Calculated properties

With optB88-vdW//rev-vdW-DF2, we obtain for Ru(0001): cyclo[CH(O)CHCHCHCHCH]* → cyclo[CCHCH(O)CHCHCH]* + H* (remark: not checked against measurements) a ΔrE for separately adsorbed species of 0.39 eV.

Calculations on the reaction [C4H9S]* + Hf(NMe2)4 → NMe2* + [C4H9S]Hf(NMe2)3 (Hf(NMe2)4 = tetrakis(dimethylamido)hafnium) at a full inhibitor layer of butanethiol (bound by BuSH + OH* → C4H9S* + H2O; 3.0 per nm²), less one molecule per cell, on hydroxylated monoclinic ZrO2(-111), with 4.5 bridging OH per nm² (1.33 nm² cell) with r²SCAN+rVV10 (remark: not checked against measurements) yield a reaction energy to the fully separated products, referenced to the separated reactants of 0.71 eV.

With r²SCAN+rVV10, we obtain for SiMe3(NMe2) adsorbed on Si(111), with one CH3 on each top Si atom (0.87 intact molecules per nm²) a net Bader charge of the adsorbate of 0.00 e and a ΔE_vac on adsorption of -0.12 eV.

With HSE06+rVV10 on r²SCAN+rVV10 geometries, we obtain for single Rh atom on freestanding h-BN monolayer with a 21.8° tilt grain boundary of pentagon-heptagon (5-7) pairs containing B-B bonds (remark: not checked against measurements) an Eb(top→bottom) through the sheet, referenced to the landing site of 3.45 eV and an Ea for penetration of the sheet from below, from the landing site of 3.12 eV.